Computed values

Compound; Space group; System; Functional; Remark; Energy of H2's fragments side by side in r2SCAN [eV]
GeSeTh2; I4_1/amd, No. 141; (1 0 0) facet; DFT (r2SCAN); on (100), next to Th; 0.07
Pr3Tb3Al2Br6; Fmmm; (010) surface; DFT (r2SCAN); on the PrTb3Al2Br2 side of (010), nearest to Al; -0.75